{"formula": "Pb3LaTa3O12", "sg": "R3m", "case": "+2% uniaxial deformation along [0001]", "xc": "PBEsol", "volume [Å³ per atom]": 13}
{"formula": "rocksalt CdTe", "xc": "PBE", "energy of formation [eV per atom]": -0.3, "lab value": "CdTe (zincblende, F-43m): formation enthalpy -22.1 kcal/mol"}
{"formula": "Cs2CdSnCl6", "sg": "P4/mmm", "xc": "PET-OMAD-S (machine-learned potential)", "shear modulus (Hill average) [GPa]": 12.78, "Young's modulus (Hill average) [GPa]": 33.21, "elastic constant C11 [GPa]": 58.25, "elastic constant C12 [GPa]": 10.39, "elastic constant C13 [GPa]": 12.88, "elastic constant C33 [GPa]": 60.00}
{"formula": "WSSe", "sg": "P-3m1", "case": "(0001) biaxial strain, ε = +1%", "xc": "GFN1-xTB (tight binding)", "hole mass (harmonic mean over directions) [m_e]": 0.717, "energy relative to the unstrained cell [meV/atom]": 2.418, "mean in-plane stress, positive in tension [GPa]": 2.111}